| compound | symmetry | system | functional | calculated energy band gap [eV] | experimental value |
|---|---|---|---|---|---|
| CaSCl | C2/m | - | r2SCAN+D3(BJ) | 0.71 | - |
| Cs2TeCl4Br2 | I4/mmm | (101) surface plane, 12.2 Å film | rSCAN | 2.77 | - |
| ScSCl | Pmmn | - | rev-vdW-DF2 | 1.92 | - |
| Rb2LiIrH6 | P-3m1 | (11-20) surface plane, 5.9 Å film | HSEsol+SOC | 3.17 | - |
| LiYF4 | I41/a | (001) surface, 13.3 Å film | vdW-DF-cx | 7.28 | bulk LiYF4 (I41/a): optical gap 10.7 eV (single crystal, reflection spectra) |
| Ti2SiGe3 | Pm | - | PBEsol | 0.00 | - |
| BaSrMgS2Br2 | Cmcm | - | DD-RSH-CAM | 4.27 | - |
| OsO2Cl2 | I4/mmm | two-dimensional crystal, 2 layers | LDA | 0.00 | - |
| Cs3Rb3Bi2 | P3m1 | (11-20) surface, 6.4 Å film | HSE06 | 0.33 | - |
| ScIrSn | P-62m | (10-10) surface plane, 19.5 Å film | HSE06 | 0.00 | - |
| PdSnSe4 | C2/m | two-dimensional crystal, 2 layers | r2SCAN+D3(BJ) | 0.71 | - |
| YZn3 | - | (001)-cut slab, about 10 Å thick, with Hg for the outermost Zn | r²SCAN | 0.00 | - |
| InGaSe3 | C2/m | sheet, 2 layers | HSE03 | 1.56 | - |
| Hf2Ti4In2C | I4/mmm | (101) surface plane, 9.8 Å film | HSE06 | 0.00 | - |
| Ca3Ni2Ga3 | C2/m | (010) surface, 6.1 Å film | HSE06 | 0.00 | - |
| Ag8In2Sn | C2/m | (001) surface plane, 12.7 Å film | HSE06 | 0.00 | - |
| Li2SeI6 | R-3 | two-dimensional crystal, 1 layer | LDA | 1.77 | - |
| BaZnIn3 | I4mm | - | HSE06 | 0.00 | - |
| Sc3RhGa2 | P4/mmm | - | r²SCAN | 0.00 | - |
| Ba2Ag | - | (100)-cut slab, about 12 Å thick, with Cu for the outermost Ag | HSE06 | 0.00 | - |
| IrCuZnGa | I-4m2 | (100) surface plane, 7.6 Å film | r²SCAN | 0.00 | - |
| V6Co5Ir | Immm | - | PBEsol+DMFT | 0.00 | - |
| PbSnSTe | P2_1/m | - | LAK | 0.86 | - |
| chalcopyrite AgAlS2 | - | - | LDA | 1.80 | band gap 3.13 eV (chalcopyrite) |
| ErNiC2 | Amm2 | - | PBEsol | 0.00 | - |
| CaLa2Pd | - | (100)-cut slab, about 11 Å thick (on the ordered crystal's own axes), with Ba for the outermost Ca | HSE06 | 0.00 | - |
| TiCoSi4 | R-3m | (11-20) surface, 9.0 Å film | HSEsol | 0.00 | - |
| BaSrZnAl | R3m | (11-20) surface plane, 6.7 Å film | r2SCAN+SOC | 0.00 | - |
| CsBi2F7 | - | (100) film, about 7 Å thick (on the ordered crystal's own axes), with H for the outermost F | HSEsol | 4.78 | - |
| Mg2CdZn2S5 | I-4m2 | - | HSEsol | 3.24 | - |
| BeSnSb2 | I-42d | - | GW (G0W0 from r2SCAN) | 0.55 | - |
| CaMg3Cu3 | P6_3/m | (0001) surface plane, 6.3 Å film | HSE06 | 0.00 | - |